## aqueous [Hf(C6H4O2)2(OH)(H2O)2]⁻, pentagonal bipyramidal, singlet, ligand bound by 4 phenolic O; ligand, in any protonation state: catecholate
ωB97M-V/SMD//B3LYP-D4 with no outer waters results
lowest Wiberg bond order from Hf to the ligand's phenolic O: 0.54
highest Wiberg bond order from Hf to the ligand's phenolic O: 0.57
Hf–OH Wiberg bond index: 0.81
lowest Hf–O(H2O) WBI: 0.29
maximum hafnium–water bond order (Wiberg): 0.31